Calculated properties

At the DFT (LDA) level, Sr<sub>3</sub>Ga (#123) shows a volume of 37.2 Å³/atom.

According to DFT (r2SCAN), Ru4Ir5 (I4/mmm) has a lattice constant a of 8.097 Å, a lattice constant c of 3.813 Å, a density of 18.14 g/cm³ and a mean distance to the nearest neighbour of 2.662 Å.

At the DFT (PBEsol) level, RbLiZrF<sub>6</sub> (#149) shows a computed smallest direct gap of 7.157 eV.

According to DFT (PBEsol), BaSrMg<sub>5</sub>Cd<sub>5</sub> (#47) has a density of states within about 0.4 eV of the Fermi level of 0.512 states/eV per atom.